Computed values

1. the gas-phase reaction SiHMe3 + HF → SiHMe2F + CH4: transition-state theory on CCSD(T)//PBE0-D3(BJ) (remark: not checked against measurements; the barrier from the reactants' complex may be much higher) log10 of the rate per molecule in s⁻¹ under 100 Pa of the co-reactant (200 °C) -14.6, log10 of the rate per molecule in s⁻¹ under 100 Pa of the co-reactant (300 °C) -11.5, log10 of the rate per molecule in s⁻¹ under 100 Pa of the co-reactant (400 °C) -9.3